compound; system; method; remark; result
InGaZnO4 with an amorphous structure; In atom (bonded to 6 O at 2.12 to 2.29 Å), defect-free, quenched sample 4; r²SCAN with semicore states; "such values missed their lab check, which had only other elements; a learned potential made the glass"; ¹¹⁵In quadrupolar coupling constant C_Q 138 MHz
amorphous In-Ga-Zn oxide (In:Ga:Zn = 4:2:3); "In atom (bonded to 5 O; to 6 O without the defect; 2.44 Å from the defect) at interstitial H (charge +1; as a hydroxyl; nearest metals Zn at 2.3 Å, In at 2.4 Å, Ga at 2.5 Å, Zn at 2.7 Å and In at 3.0 Å)"; LAK on r²SCAN geometries; "such values missed their lab check, which had only other elements; a learned potential made the glass; includes a lasting rearrangement of the glass"; ¹¹⁵In quadrupolar coupling constant C_Q -260 MHz
amorphous In-Zn oxide (In:Zn = 1:1); "In atom (bonded to 6 O; 3.40 Å from the defect) at an O vacancy (charge 0; the missing O was bonded to 1 In and 3 Zn; nearest metals In at 1.5 Å, Zn at 1.7 Å, Zn at 2.4 Å, Zn at 2.4 Å and In at 3.4 Å)"; HSE06 on r²SCAN geometries; "such values missed their lab check, which had only other elements; a learned potential made the glass"; ¹¹⁵In quadrupolar coupling constant C_Q 255 MHz
amorphous InGaZnO_x (In/Ga/Zn molar ratio 2/1/1); "In atom (bonded to 6 O; 2.98 Å from the defect) at interstitial H (charge +1; as a hydroxyl; nearest metals Zn at 2.5 Å, Ga at 2.5 Å, In at 2.6 Å, Ga at 2.7 Å and In at 2.8 Å)"; LAK on r²SCAN geometries; "such values missed their lab check, which had only other elements; a learned potential made the glass"; ¹¹⁵In quadrupolar coupling constant C_Q 230 MHz
amorphous In-Ga-Zn oxide (In:Ga:Zn = 3:1:1); In atom (bonded to 6 O at 2.14 to 2.50 Å), defect-free, quenched sample 1; HSE06 on r²SCAN geometries; "such values missed their lab check, which had only other elements; a learned potential made the glass; the sign means little, as η is near 1"; ¹¹⁵In quadrupolar coupling constant C_Q 210 MHz
amorphous In-Ga-Zn oxide (In:Ga:Zn = 10:1:1); "In atom (bonded to 6 O; 3.30 Å from the defect) at interstitial H (charge +1; as a hydroxyl; nearest metals Ga at 2.4 Å, In at 2.6 Å, In at 2.9 Å, In at 3.1 Å and In at 3.3 Å)"; HSE06 on r²SCAN geometries; "such values missed their lab check, which had only other elements; a learned potential made the glass; includes a lasting rearrangement of the glass"; ¹¹⁵In quadrupolar coupling constant C_Q 343 MHz
amorphous In-Ga-Zn oxide (In:Ga:Zn = 4:1:1); "In atom (bonded to 5 O; 3.52 Å from the defect) at interstitial H (charge -1; as a hydroxyl; nearest metals In at 2.3 Å, Zn at 2.4 Å, In at 2.6 Å, In at 2.7 Å and In at 3.4 Å)"; LAK on r²SCAN geometries; "such values missed their lab check, which had only other elements; a learned potential made the glass; it may ionize in a larger cell; metals trap two of the electrons, and in HSE06 such forms are almost never as stable as charge +1; includes a lasting rearrangement of the glass"; ¹¹⁵In quadrupolar coupling constant C_Q -104 MHz
In2O3 with an amorphous structure; "In atom (bonded to 6 O; 3.40 Å from the defect) at an O vacancy holding two H (charge +2; as one H on metal and a hydroxyl; the missing O was bonded to 4 In; nearest metals In at 2.0 Å, In at 2.3 Å, In at 2.4 Å, In at 3.0 Å and In at 3.7 Å)"; HSE06 on r²SCAN geometries; "such values missed their lab check, which had only other elements; a learned potential made the glass"; ¹¹⁵In quadrupolar coupling constant C_Q -285 MHz
amorphous InGaZnO_x (In/Ga/Zn molar ratio 1/2/1); "In atom (bonded to 5 O; to 6 O without the defect; 3.91 Å from the defect) at an O vacancy (charge 0; the missing O was bonded to 3 Ga; nearest metals Ga at 1.5 Å, Ga at 1.7 Å, Ga at 2.6 Å, Ga at 3.4 Å and Zn at 3.4 Å)"; r²SCAN; "such values missed their lab check, which had only other elements; a learned potential made the glass"; "¹¹⁵In quadrupolar coupling constant C_Q 192 MHz; η (EFG) 0.44"
amorphous InGaZnO_x (In/Ga/Zn molar ratio 5/1/3); In atom (bonded to 6 O at 2.11 to 2.35 Å) (the 3rd highest in coupling of 3 such), defect-free, quenched sample 1; r²SCAN; "such values missed their lab check, which had only other elements; a learned potential made the glass; the sign means little, as η is near 1"; "¹¹⁵In quadrupolar coupling constant C_Q -189 MHz; η (EFG) 0.90"
amorphous InGaZnO_x (In/Ga/Zn molar ratio 3/2/1); "In atom (bonded to 4 O; to 5 O without the defect; 3.03 Å from the defect) at an O vacancy holding two H (charge +2; as one H on metal and a hydroxyl; the missing O was bonded to 2 In, 1 Ga and 1 Zn; nearest metals Ga at 1.9 Å, Zn at 2.4 Å, In at 2.7 Å, In at 3.0 Å and In at 3.7 Å)"; r²SCAN; "such values missed their lab check, which had only other elements; a learned potential made the glass"; "¹¹⁵In quadrupolar coupling constant C_Q -195 MHz; η (EFG) 0.68"
amorphous In-Ga-Zn oxide (In:Ga:Zn = 2:2:1); In atom (bonded to 4 O at 2.02 to 2.12 Å), defect-free, quenched sample 3; HSE06 on r²SCAN geometries; "such values missed their lab check, which had only other elements; a learned potential made the glass"; ¹¹⁵In quadrupolar coupling constant C_Q 366 MHz
amorphous In-Zn-O with In:Zn = 5:1; "In atom (bonded to 5 O; 3.84 Å from the defect) at an O vacancy (charge +2; the missing O was bonded to 3 In; nearest metals In at 2.0 Å, In at 2.3 Å, In at 2.7 Å, In at 3.2 Å and In at 3.3 Å)"; r²SCAN; "such values missed their lab check, which had only other elements; a learned potential made the glass"; "¹¹⁵In quadrupolar coupling constant C_Q -354 MHz; η (EFG) 0.17"
amorphous InGaZnO_x (In/Ga/Zn molar ratio 3/1/2); In atom (bonded to 5 O at 2.07 to 2.28 Å), defect-free, quenched sample 4; HSE06 on r²SCAN geometries; "such values missed their lab check, which had only other elements; a learned potential made the glass"; ¹¹⁵In quadrupolar coupling constant C_Q -312 MHz
amorphous In-Ga-O with In:Ga = 2:1; In atom (bonded to 6 O at 2.12 to 2.28 Å) (the higher in coupling of 2 such), defect-free, quenched sample 1; HSE06 on r²SCAN geometries; "such values missed their lab check, which had only other elements; a learned potential made the glass"; ¹¹⁵In quadrupolar coupling constant C_Q 145 MHz